r²SCAN on r²SCAN+rVV10 geometries gives Fe in place of Ga at the 180° domain wall on (21-30) in wurtzite GaN (an IDB* with a kink every 2½ cells, whose step moves those kinks, charge 0, one defect per 87 Å² of wall) (remark: not checked against measurements) a ΔE‡ of the domain-wall step through the defect, easier direction of 1.015 eV, a harder-direction activation barrier for a domain-wall step across the defect of 1.017 eV, an overall barrier to wall passage through the defect, lower-barrier direction of 1.214 eV, an overall activation energy for the domain wall to cross the defect, harder direction of 1.214 eV and a domain-wall motion barrier without the defect, for the same wall area of 1.135 eV.